Computed values

anatase TiO2 with 2 Mg for Ti and 4 Ta for Ti in 12 formula units, lowest arrangement found, stress-free, space group P-1, the ideal anatase cell's axes a ≤ b by r2SCAN+rVV10 (remark: this method missed its lab check) => fractional soft-mode contribution to ε_ion along c 0.17